| Formula | Symmetry | System | Theory | Remark | Result |
|---|---|---|---|---|---|
| HfTiSn2C4 | P3m1 | -3% biaxial strain in the (11-20) plane, other dimensions held | r²SCAN | - | energy difference ΔE with respect to the unstrained lattice 31.42 meV atom⁻¹; half-trace of the in-plane stress tensor (compression negative) -11.54 GPa |
| Sn2GeSi | R3m | - | HSE06 | - | density of states within about 0.2 eV of the Fermi energy 0.042 states/eV per atom |
| dipotassium monoxide | Pnma | - | r²SCAN | - | electron effective mass m* 0.40 m₀ |
| TaCu$_3$ | Pm-3m | - | OFR2 | - | volume per atom 13 Å³ per atom |
| TaVIr2O8 | Immm | +0.5% biaxial strain in the (001) plane | PBEsol | without LO-TO splitting | highest Γ-point phonon frequency 791 1/cm |
| Li$_3$Ga | Fm-3m | (110) in-plane biaxial strain of -3.6% | PET-OMat-S (machine-learned potential) | without LO-TO splitting | highest Γ-point phonon frequency 429 1/cm |
| CaF2-type cobalt disilicide | - | - | PBEsol+DMFT | - | largest persistent d-electron local moment in the paramagnet 0.000 μB; maximum short-time (τ = 0) d-shell moment 1.274 μB; quasiparticle mass renormalisation 1.106 |
| AgAuAl$_2$O$_4$ | P-6m2 | under uniaxial strain of +3% in the [0001] direction | PBEsol | - | wavenumber of the lowest-lying optical phonon at the Brillouin zone centre (negative if imaginary) 59.15 1/cm; κ$_l$,avg (300 K) 30.60 W m-1 K-1; phonon thermal conductivity κ$_{ph}$ in the plane normal to c at room temperature 35.94 W m-1 K-1; c-axis component of the lattice thermal conductivity tensor at room temperature 19.92 W m-1 K-1; isotropic average of the lattice thermal conductivity tensor at room temperature in the absence of isotopic disorder 30.79 W m-1 K-1 |
| Ta2Se | P4/nmm | +2.4% uniaxial strain along [100], other dimensions held | rVV10 | without LO-TO splitting | highest Γ-point phonon frequency 205 1/cm |
| Hf5Si | R32 | on the lattice of Ti5Si | r²SCAN | without LO-TO splitting | highest Γ-point phonon frequency 437 1/cm |
| La$_3$YC$_8$ | Immm | - | PBEsol | - | density of states within about 0.4 eV of the Fermi energy 0.323 states/eV per atom; VRH shear modulus G 36.64 GPa; VRH Young's modulus 98.55 GPa; highest Γ-point phonon frequency of the simulation cell 1658 1/cm; E$_{mix}$ (ref. YC$_2$ and LaC$_2$, both I4/mmm) 23.89 meV atom⁻¹; Poisson's ratio from the Hill-averaged bulk and shear moduli 0.345 |
| K2TeBr4I2 | I4/m | - | HSE06 | - | calculated smallest direct gap 2.736 eV |
| Ba2CuAu | P63/mmc | +1.5% uniaxial strain along [1-100] | LDA | - | volume per atom 35 Å³ per atom |
| Na2HgSnSe4 | I-4 | - | N12 | - | m$_h$* (harmonic average over directions) 0.495 m₀ |
| Ti$_2$MoC$_2$Si | P-6m2 | - | r²SCAN | - | enthalpy of formation -0.7 eV atom⁻¹ |
| Mn$_2$GeSe$_4$ | I-42m | - | SevenNet-l3i5 (machine-learned potential) | doubtful: it relaxed to a cell whose proportions differ from the given one's by over 8% | wavenumber of the lowest-lying optical phonon at the Brillouin zone centre (negative if imaginary) 53.76 1/cm |
| ordered Cd$_{0.8}$Mg$_{0.2}$Te | Imm2 | - | r²SCAN | - | electron effective mass m* 0.12 m₀ |
| Na$_2$AcYS$_4$ | P2/m | - | HSE06 | - | volume per atom 25 Å³ per atom |
| CsCaP | P4/nmm | (001) in-plane biaxial strain of +0.5% | r2SCAN+D4 | - | energy difference ΔE with respect to the unstrained lattice 0.252 meV atom⁻¹; half-trace of the in-plane stress tensor (compression negative) 0.233 GPa |
| MgZnCdO3 | P1 | - | MACE-MPA-0+D3(BJ) (machine-learned potential) | - | VRH shear modulus G 30.67 GPa; VRH Young's modulus 84.20 GPa; highest Γ-point phonon frequency of the simulation cell 523.7 1/cm; E$_{mix}$ (ref. MgZn$_2$O$_3$ and MgCd$_2$O$_3$, both Cc) 6.613 meV atom⁻¹; Poisson's ratio from the Hill-averaged bulk and shear moduli 0.373; polycrystalline longitudinal sound velocity 5.399 km s⁻¹ |
| L12 Au$_3$Ni | - | - | EAM (force field) | without LO-TO splitting | highest Γ-point phonon frequency 156 1/cm |
| CsInS$_2$ | R-3m | - | LDA | - | single-crystal elastic constant C13 34.76 GPa; single-crystal elastic constant C33 102.7 GPa; single-crystal elastic constant C44 27.31 GPa; Poisson's ratio from the Hill-averaged bulk and shear moduli 0.300; polycrystalline longitudinal sound velocity 4.127 km s⁻¹; transverse elastic wave velocity in the polycrystal 2.204 km s⁻¹ |
| LiHfIrSn | F-43m | - | r2SCAN+D3(BJ) | - | calculated smallest direct gap 2.526 eV |
| MoPt | P-6m2 | - | optB88-vdW | - | ρλ figure of merit for basal-plane transport 6.314 10⁻¹⁶ Ω m²; (ρλ)_c 6.393 10⁻¹⁶ Ω m² |
| NiCd$_2$Zn$_3$O$_6$ | R3 | - | PET-OMat-S (machine-learned potential) | - | volume per atom 14 Å³ per atom |
| K2SrSnTe4 | I-42m | - | r²SCAN | doubtful | static dielectric constant κ 10 |
| ordered In$_{0.25}$Ga$_{0.75}$As | Pmm2 | (010) in-plane biaxial strain of +1% | HSE06 | - | distance from As to its farthest first-shell neighbor 2.629 Å; relative change in the (010) interplanar spacing -0.528 % |
| Hf$_2$TiGeC$_4$ | P3m1 | - | optB88-vdW | - | calculated smallest direct gap 1.077 eV |
| potassium orthotungstate | I-42m | - | HSE06+BSE | - | E$_b$ (lowest direct exciton) 3.170 eV; energy of the lowest optically active exciton 3.114 eV; 589 nm refractive index with excitonic contributions included 1.555 |
| ordered Mg$_{0.25}$Zn$_{0.75}$Te | P3m1 | - | BLYP | - | wavenumber of the lowest-lying optical phonon at the Brillouin zone centre (negative if imaginary) 25.26 1/cm |
| Ag2HfI6 | R-3 | - | r2SCAN+D3(BJ) | doubtful | electron effective mass m* 0.94 m₀ |
| LiAgGa2Te4 | I-4 | - | PBEsol | doubtful | static dielectric constant κ 12 |